OFR2 run on VNi5In (space group P4/mmm), Zn atom occupying a Ni lattice site (Zn_Ni) (10-fold site), 1 in 20 (remark: doubtful: it includes the strain energy of another functional's geometry) finished: substitution energy = 0.5 eV
DFT-PBEsol run on CaRuB (space group P4/nmm) (remark: doubtful) finished: bulk modulus = 38 GPa
DFT (r2SCAN) run on YNi2Sb2 (space group P4/nmm), (100) surface plane, 4.4 Å film finished: work function = 4.4 eV
hybrid DFT (HSE06) run on HfTiAsP (space group P63mc), neutral As vacancy, 32-atom cell, from the pure elements (remark: doubtful: it includes the strain energy of another functional's geometry) finished: formation energy = 3.8 eV